Relaxed structures from a DFT study of In at the (11-22)[1-100] symmetric tilt grain boundary in hcp Ru

They can include metastable forms and reference structures, such as a clean host or a free molecule. Learned potentials proposed many of the starting structures, and made any amorphous part.

A slab (InRu175, net moment 0.7 μB), relaxed in r2SCAN with the first 24 atoms held:
176
Lattice="9.3673 5.0477 0 0 10.0955 0 0 0 36.82" pbc="T T F"
Ru 3.11 3.058 16.586
Ru 3.917 5.582 16.586
Ru 8.601 5.582 16.586
Ru 3.11 8.106 16.586
Ru 7.793 8.106 16.586
Ru 3.917 10.629 16.586
Ru 8.601 10.63 16.586
Ru 7.793 13.153 16.586
Ru 0.765 2.327 17.836
Ru 1.579 4.851 17.836
Ru 6.262 4.851 17.836
Ru 0.765 7.375 17.836
Ru 5.448 7.375 17.836
Ru 1.579 9.899 17.836
Ru 6.262 9.899 17.836
Ru 5.448 12.423 17.836
Ru 3.112 3.066 19.086
Ru 3.915 5.59 19.086
Ru 8.599 5.59 19.086
Ru 3.112 8.114 19.086
Ru 7.795 8.114 19.086
Ru 3.915 10.637 19.086
Ru 8.599 10.637 19.086
Ru 7.795 13.161 19.086
Ru 1.539 1.993 6.498
Ru 0.804 4.513 6.497
Ru 5.488 4.513 6.497
Ru 1.539 7.041 6.498
Ru 6.223 7.041 6.498
Ru 0.804 9.56 6.497
Ru 5.488 9.56 6.497
Ru 6.223 12.088 6.498
Ru 3.141 3.807 7.473
Ru 3.887 6.331 7.471
Ru 8.57 6.331 7.472
Ru 3.141 8.855 7.473
Ru 7.825 8.855 7.473
Ru 3.887 11.379 7.472
Ru 8.57 11.379 7.472
Ru 7.825 13.902 7.473
Ru 0.764 3.061 8.645
Ru 5.447 3.061 8.645
Ru 1.58 5.585 8.644
Ru 6.264 5.585 8.644
Ru 0.764 8.108 8.645
Ru 5.447 8.108 8.645
Ru 1.58 10.633 8.644
Ru 6.264 10.633 8.644
Ru 3.132 2.359 9.763
Ru 3.895 4.882 9.761
Ru 8.579 4.882 9.761
Ru 3.132 7.406 9.763
Ru 7.815 7.406 9.763
Ru 3.895 9.93 9.761
Ru 8.579 9.93 9.761
Ru 7.815 12.454 9.763
Ru 0.779 1.607 10.931
Ru 1.565 4.131 10.931
Ru 6.248 4.131 10.931
Ru 0.779 6.655 10.931
Ru 5.463 6.655 10.931
Ru 1.565 9.179 10.931
Ru 6.249 9.178 10.931
Ru 5.463 11.703 10.931
Ru 3.905 3.428 12.053
Ru 3.122 5.951 12.052
Ru 7.805 5.951 12.052
Ru 3.905 8.475 12.053
Ru 8.589 8.475 12.053
Ru 3.122 10.999 12.052
Ru 7.805 10.999 12.052
Ru 8.589 13.523 12.053
Ru 1.561 2.684 13.21
Ru 0.783 5.208 13.21
Ru 5.466 5.208 13.21
Ru 1.561 7.732 13.21
Ru 6.245 7.731 13.21
Ru 0.783 10.256 13.21
Ru 5.466 10.256 13.21
Ru 6.245 12.779 13.21
Ru 3.119 4.49 14.332
Ru 7.803 4.49 14.332
Ru 3.91 7.012 14.333
Ru 8.593 7.013 14.333
Ru 3.119 9.537 14.332
Ru 7.803 9.537 14.332
Ru 3.91 12.06 14.333
Ru 8.593 12.06 14.333
Ru 1.58 1.245 15.513
Ru 0.765 3.768 15.511
Ru 5.448 3.768 15.511
Ru 1.58 6.293 15.513
Ru 6.263 6.293 15.513
Ru 0.765 8.815 15.511
Ru 5.448 8.816 15.511
Ru 6.263 11.34 15.513
Ru 1.581 1.253 20.161
Ru 0.763 3.776 20.162
Ru 5.446 3.776 20.165
Ru 1.581 6.302 20.161
Ru 6.265 6.301 20.161
Ru 0.762 8.823 20.164
Ru 5.447 8.825 20.163
Ru 6.264 11.349 20.163
Ru 3.121 4.498 21.343
Ru 7.805 4.498 21.343
Ru 3.91 7.021 21.34
Ru 8.592 7.02 21.341
Ru 3.122 9.546 21.346
Ru 7.804 9.545 21.343
Ru 3.908 12.068 21.342
Ru 8.592 12.067 21.341
Ru 1.563 2.692 22.46
Ru 0.783 5.217 22.46
Ru 5.466 5.217 22.462
Ru 1.563 7.743 22.461
Ru 6.245 7.742 22.463
Ru 0.782 10.266 22.461
Ru 5.466 10.265 22.465
Ru 6.248 12.787 22.462
Ru 3.907 3.423 23.621
Ru 3.124 5.952 23.615
Ru 7.805 5.951 23.619
Ru 3.908 8.479 23.618
Ru 8.59 8.474 23.619
Ru 3.123 11.002 23.62
Ru 7.807 10.998 23.617
Ru 8.592 13.522 23.617
Ru 1.562 9.205 24.748
Ru 6.246 9.2 24.747
Ru 0.786 1.63 24.756
Ru 1.561 4.153 24.752
Ru 6.242 4.151 24.758
Ru 0.783 6.679 24.751
Ru 5.467 6.671 24.758
Ru 5.468 11.728 24.753
Ru 3.124 2.351 25.902
Ru 3.908 4.87 25.884
Ru 8.59 4.865 25.888
Ru 3.122 7.396 25.882
Ru 7.808 7.391 25.893
Ru 3.907 9.927 25.907
Ru 8.591 9.915 25.886
Ru 7.803 12.439 25.888
Ru 0.791 3.093 27.049
Ru 1.559 5.614 27.042
Ru 6.252 5.612 27.049
Ru 0.791 8.133 27.041
Ru 5.459 3.089 27.059
Ru 5.476 8.13 27.051
Ru 1.561 10.669 27.063
Ru 6.234 10.664 27.056
Ru 3.111 3.815 28.16
Ru 3.923 6.297 28.159
Ru 8.625 6.315 28.18
Ru 3.114 8.82 28.15
Ru 7.789 8.841 28.168
Ru 3.921 11.34 28.184
Ru 8.601 11.369 28.178
Ru 7.799 13.9 28.17
Ru 1.499 2.01 29.343
Ru 5.477 4.545 29.332
Ru 0.797 4.557 29.321
Ru 1.539 7.058 29.332
Ru 6.229 7.059 29.335
Ru 0.813 9.578 29.344
Ru 6.284 12.087 29.298
Ru 5.503 9.576 29.352
Ru 7.835 5.245 30.329
Ru 3.126 5.288 30.325
Ru 3.899 7.761 30.297
Ru 8.557 7.783 30.319
Ru 3.101 10.188 30.345
Ru 7.846 10.293 30.331
Ru 8.588 12.828 30.327
In 3.952 2.655 30.761

A slab (InRu175, net moment 1.3 μB), relaxed in r2SCAN with the first 24 atoms held:
176
Lattice="9.3673 5.0477 0 0 10.0955 0 0 0 36.82" pbc="T T F"
Ru 3.11 3.058 16.586
Ru 3.917 5.582 16.586
Ru 8.601 5.582 16.586
Ru 3.11 8.106 16.586
Ru 7.793 8.106 16.586
Ru 3.917 10.629 16.586
Ru 8.601 10.63 16.586
Ru 7.793 13.153 16.586
Ru 0.765 2.327 17.836
Ru 1.579 4.851 17.836
Ru 6.262 4.851 17.836
Ru 0.765 7.375 17.836
Ru 5.448 7.375 17.836
Ru 1.579 9.899 17.836
Ru 6.262 9.899 17.836
Ru 5.448 12.423 17.836
Ru 3.112 3.066 19.086
Ru 3.915 5.59 19.086
Ru 8.599 5.59 19.086
Ru 3.112 8.114 19.086
Ru 7.795 8.114 19.086
Ru 3.915 10.637 19.086
Ru 8.599 10.637 19.086
Ru 7.795 13.161 19.086
In 3.903 2.666 5.09
Ru 1.541 1.976 6.463
Ru 0.794 4.52 6.478
Ru 5.504 4.559 6.463
Ru 1.538 7.041 6.495
Ru 6.232 7.04 6.497
Ru 5.484 9.534 6.495
Ru 0.797 9.557 6.493
Ru 6.248 12.07 6.477
Ru 3.117 3.834 7.509
Ru 3.895 6.321 7.477
Ru 8.564 6.334 7.471
Ru 3.14 8.836 7.476
Ru 7.829 8.859 7.474
Ru 3.881 11.347 7.483
Ru 8.576 11.377 7.471
Ru 7.822 13.903 7.462
Ru 0.763 3.067 8.633
Ru 5.453 3.057 8.625
Ru 1.57 5.592 8.648
Ru 0.763 8.105 8.647
Ru 5.45 8.102 8.65
Ru 1.58 10.628 8.64
Ru 6.257 10.626 8.637
Ru 6.274 5.591 8.664
Ru 3.135 2.364 9.761
Ru 3.904 4.884 9.77
Ru 8.58 4.881 9.759
Ru 3.128 7.407 9.764
Ru 7.814 7.405 9.763
Ru 3.896 9.931 9.767
Ru 8.581 9.928 9.762
Ru 7.812 12.454 9.756
Ru 0.781 1.607 10.926
Ru 1.563 4.129 10.927
Ru 6.246 4.128 10.924
Ru 0.778 6.657 10.933
Ru 5.464 6.655 10.933
Ru 1.564 9.179 10.934
Ru 6.249 9.181 10.936
Ru 5.462 11.704 10.923
Ru 3.906 3.427 12.055
Ru 3.123 5.952 12.054
Ru 7.807 5.95 12.052
Ru 3.907 8.476 12.056
Ru 8.591 8.474 12.054
Ru 3.12 10.997 12.055
Ru 7.807 10.999 12.053
Ru 8.588 13.522 12.051
Ru 1.561 2.683 13.209
Ru 0.782 5.209 13.21
Ru 5.467 5.208 13.21
Ru 1.561 7.733 13.21
Ru 6.245 7.732 13.209
Ru 0.781 10.256 13.209
Ru 5.466 10.258 13.21
Ru 6.245 12.779 13.209
Ru 3.119 4.49 14.332
Ru 7.802 4.489 14.331
Ru 3.91 7.013 14.334
Ru 8.592 7.013 14.333
Ru 3.12 9.538 14.331
Ru 7.803 9.54 14.332
Ru 3.909 12.06 14.332
Ru 8.594 12.061 14.333
Ru 1.579 1.244 15.513
Ru 0.765 3.768 15.512
Ru 5.448 3.768 15.51
Ru 1.58 6.293 15.514
Ru 6.264 6.293 15.515
Ru 0.764 8.816 15.512
Ru 5.449 8.816 15.511
Ru 6.263 11.341 15.512
Ru 1.58 1.254 20.162
Ru 0.763 3.777 20.163
Ru 5.446 3.776 20.164
Ru 1.581 6.302 20.162
Ru 6.264 6.301 20.162
Ru 0.762 8.823 20.165
Ru 5.447 8.825 20.163
Ru 6.264 11.349 20.163
Ru 3.121 4.499 21.343
Ru 7.805 4.498 21.343
Ru 3.909 7.021 21.342
Ru 8.592 7.02 21.342
Ru 3.121 9.546 21.345
Ru 7.803 9.544 21.343
Ru 3.908 12.069 21.342
Ru 8.591 12.067 21.341
Ru 1.564 2.693 22.459
Ru 0.782 5.217 22.461
Ru 5.466 5.217 22.462
Ru 1.562 7.742 22.462
Ru 6.244 7.741 22.463
Ru 0.782 10.266 22.461
Ru 5.466 10.264 22.465
Ru 6.247 12.788 22.46
Ru 3.907 3.423 23.62
Ru 3.122 5.95 23.616
Ru 7.805 5.952 23.619
Ru 3.906 8.482 23.618
Ru 8.589 8.475 23.621
Ru 3.123 11.003 23.622
Ru 7.806 10.999 23.619
Ru 8.593 13.522 23.617
Ru 1.561 9.203 24.749
Ru 6.246 9.198 24.748
Ru 5.468 11.727 24.747
Ru 0.784 1.629 24.751
Ru 1.559 4.153 24.753
Ru 6.242 4.153 24.755
Ru 0.783 6.678 24.755
Ru 5.466 6.668 24.763
Ru 3.12 2.352 25.897
Ru 3.902 4.872 25.892
Ru 8.594 4.866 25.887
Ru 3.121 7.396 25.884
Ru 7.809 7.393 25.896
Ru 3.906 9.927 25.906
Ru 8.592 9.916 25.89
Ru 7.804 12.441 25.884
Ru 0.792 3.09 27.043
Ru 5.459 3.09 27.049
Ru 1.562 5.609 27.048
Ru 0.789 8.124 27.046
Ru 5.478 8.137 27.043
Ru 6.236 10.665 27.047
Ru 6.241 5.61 27.058
Ru 1.555 10.665 27.055
Ru 3.125 3.802 28.194
Ru 3.92 6.314 28.156
Ru 8.631 6.319 28.182
Ru 3.112 8.846 28.165
Ru 7.786 8.838 28.172
Ru 3.929 11.373 28.185
Ru 8.579 11.378 28.185
Ru 7.804 13.909 28.166
Ru 1.514 2.002 29.322
Ru 0.796 4.536 29.322
Ru 5.467 4.533 29.293
Ru 1.552 7.038 29.338
Ru 6.22 7.058 29.342
Ru 0.806 9.567 29.339
Ru 5.5 9.599 29.347
Ru 6.269 12.095 29.281
Ru 7.827 5.246 30.323
Ru 3.136 5.257 30.3
Ru 3.901 7.767 30.29
Ru 8.562 7.779 30.32
Ru 3.133 10.281 30.291
Ru 7.838 10.293 30.331
Ru 8.571 12.83 30.322

A slab (Ru176, net moment 0.3 μB), relaxed in r2SCAN with the first 24 atoms held:
176
Lattice="9.3673 5.0477 0 0 10.0955 0 0 0 36.82" pbc="T T F"
Ru 3.11 3.058 16.586
Ru 3.917 5.582 16.586
Ru 8.601 5.582 16.586
Ru 3.11 8.106 16.586
Ru 7.793 8.106 16.586
Ru 3.917 10.629 16.586
Ru 8.601 10.63 16.586
Ru 7.793 13.153 16.586
Ru 0.765 2.327 17.836
Ru 1.579 4.851 17.836
Ru 6.262 4.851 17.836
Ru 0.765 7.375 17.836
Ru 5.448 7.375 17.836
Ru 1.579 9.899 17.836
Ru 6.262 9.899 17.836
Ru 5.448 12.423 17.836
Ru 3.112 3.066 19.086
Ru 3.915 5.59 19.086
Ru 8.599 5.59 19.086
Ru 3.112 8.114 19.086
Ru 7.795 8.114 19.086
Ru 3.915 10.637 19.086
Ru 8.599 10.637 19.086
Ru 7.795 13.161 19.086
Ru 3.957 2.695 5.412
Ru 5.449 4.496 6.45
Ru 1.562 1.971 6.47
Ru 0.789 4.509 6.476
Ru 1.545 7.038 6.498
Ru 6.234 7.018 6.496
Ru 5.483 9.535 6.471
Ru 0.805 9.57 6.497
Ru 6.208 12.109 6.495
Ru 3.898 11.372 7.444
Ru 3.113 3.803 7.476
Ru 3.886 6.346 7.487
Ru 8.553 6.34 7.464
Ru 3.142 8.863 7.479
Ru 7.828 8.866 7.467
Ru 8.587 11.38 7.466
Ru 7.821 13.904 7.451
Ru 0.769 3.06 8.634
Ru 5.456 3.07 8.644
Ru 1.571 5.584 8.64
Ru 0.764 8.114 8.642
Ru 5.453 8.107 8.642
Ru 1.577 10.626 8.646
Ru 6.259 10.62 8.633
Ru 6.265 5.595 8.663
Ru 3.131 2.358 9.772
Ru 3.901 4.885 9.769
Ru 8.582 4.882 9.753
Ru 3.129 7.404 9.761
Ru 7.813 7.401 9.757
Ru 3.9 9.92 9.784
Ru 8.581 9.929 9.754
Ru 7.809 12.455 9.757
Ru 0.78 1.609 10.925
Ru 1.563 4.13 10.929
Ru 6.245 4.131 10.931
Ru 0.78 6.655 10.927
Ru 5.463 6.665 10.941
Ru 1.566 9.18 10.93
Ru 6.248 9.182 10.93
Ru 5.461 11.701 10.926
Ru 7.807 5.952 12.049
Ru 7.807 10.999 12.047
Ru 8.587 13.524 12.05
Ru 3.908 3.429 12.057
Ru 3.121 5.95 12.052
Ru 3.905 8.468 12.056
Ru 8.59 8.476 12.052
Ru 3.119 10.997 12.055
Ru 1.561 2.685 13.208
Ru 0.782 5.209 13.208
Ru 5.468 5.21 13.21
Ru 1.56 7.73 13.212
Ru 6.248 7.732 13.213
Ru 0.782 10.256 13.208
Ru 5.466 10.258 13.212
Ru 6.245 12.78 13.209
Ru 3.119 4.489 14.331
Ru 7.803 4.488 14.33
Ru 3.909 7.015 14.332
Ru 8.593 7.013 14.333
Ru 3.119 9.537 14.333
Ru 7.804 9.539 14.331
Ru 3.908 12.061 14.332
Ru 8.593 12.061 14.331
Ru 1.579 1.244 15.513
Ru 0.765 3.768 15.51
Ru 5.448 3.77 15.512
Ru 1.58 6.294 15.512
Ru 6.263 6.293 15.514
Ru 0.764 8.817 15.512
Ru 5.448 8.817 15.51
Ru 6.263 11.34 15.512
Ru 1.58 1.254 20.162
Ru 0.763 3.777 20.163
Ru 5.447 3.776 20.164
Ru 1.581 6.302 20.161
Ru 6.264 6.302 20.162
Ru 0.762 8.824 20.164
Ru 5.447 8.825 20.163
Ru 6.265 11.35 20.162
Ru 3.121 4.499 21.343
Ru 7.805 4.498 21.343
Ru 3.909 7.021 21.341
Ru 8.592 7.02 21.342
Ru 3.122 9.546 21.345
Ru 7.803 9.544 21.343
Ru 3.908 12.068 21.341
Ru 8.591 12.067 21.341
Ru 1.564 2.693 22.46
Ru 0.782 5.217 22.46
Ru 5.466 5.217 22.462
Ru 1.563 7.741 22.462
Ru 6.244 7.741 22.463
Ru 0.783 10.266 22.461
Ru 5.467 10.264 22.465
Ru 6.248 12.788 22.46
Ru 3.907 3.423 23.62
Ru 3.122 5.95 23.616
Ru 7.805 5.952 23.619
Ru 3.906 8.481 23.619
Ru 8.589 8.475 23.62
Ru 3.123 11.003 23.622
Ru 7.806 10.999 23.619
Ru 8.593 13.522 23.617
Ru 1.562 9.202 24.749
Ru 6.246 9.198 24.747
Ru 5.468 11.727 24.747
Ru 0.785 1.629 24.751
Ru 1.559 4.153 24.753
Ru 6.243 4.153 24.755
Ru 0.783 6.678 24.755
Ru 5.467 6.667 24.763
Ru 3.121 2.352 25.897
Ru 3.902 4.872 25.892
Ru 8.594 4.866 25.887
Ru 3.122 7.396 25.884
Ru 7.809 7.392 25.895
Ru 3.906 9.927 25.905
Ru 8.592 9.916 25.89
Ru 7.805 12.441 25.884
Ru 0.792 3.089 27.043
Ru 5.459 3.09 27.049
Ru 1.563 5.609 27.048
Ru 0.789 8.123 27.046
Ru 5.478 8.137 27.043
Ru 6.236 10.665 27.046
Ru 6.241 5.61 27.058
Ru 1.556 10.665 27.055
Ru 3.126 3.802 28.194
Ru 3.92 6.314 28.157
Ru 8.631 6.319 28.181
Ru 3.113 8.846 28.166
Ru 7.786 8.838 28.171
Ru 3.929 11.373 28.185
Ru 8.579 11.378 28.184
Ru 7.804 13.909 28.166
Ru 1.515 2.002 29.322
Ru 0.796 4.536 29.322
Ru 5.468 4.533 29.293
Ru 1.552 7.038 29.339
Ru 6.22 7.058 29.342
Ru 0.806 9.567 29.338
Ru 5.501 9.599 29.346
Ru 6.269 12.095 29.281
Ru 7.828 5.245 30.322
Ru 3.135 5.256 30.3
Ru 3.902 7.768 30.29
Ru 8.562 7.778 30.32
Ru 3.133 10.282 30.291
Ru 7.838 10.293 30.331
Ru 8.572 12.829 30.322
